Formula  Space group  Case  Theory  Result
trigonal Rb2RhF6 (rubidium rhodium fluoride)  P-3m1  neutral interstitial Li atom, 27-atom cell  r2SCAN  net spin magnetisation per cell 2 μ_B; largest single-site spin moment (m_max) 0.635 μ_B
tetragonal N1 O1 Sb1 Th2  I-4m2  -  MACE-MPA-0 (machine-learned potential)  average volume per atom 20.9 Å³/atom
tetragonal Sc2Rh5AlB2 (scandium rhodium aluminum boride)  P4/mbm  neutral vacancy on the Rh sublattice (4-fold site), 40-atom cell  r2SCAN  average outward relaxation of the first-neighbor shell around the defect -0.057 Å; largest displacement magnitude among host-lattice atoms 0.091 Å
orthorhombic At2 Bi3 Li1 O4(110) slab  Amm2  7.9 Å film  r2SCAN+D3(BJ)  VBM depth below vacuum 4.45 eV